First-principles data

| Compound | Symmetry | Case | Functional | Remark | Result |
|---|---|---|---|---|---|
| TiNbSi | Ima2 | - | HSE12 | doubtful: it includes the strain energy of another functional's geometry | formation energy referenced to the I4/mcm phases of Ti2Si and Nb2Si -23.87 meV per atom |
| Cu2GeSe3(100) surface | Cmc21, no. 36 | 11.7 Å thick film | DFT (r2SCAN) | - | specific surface energy 0.3 J m-2 |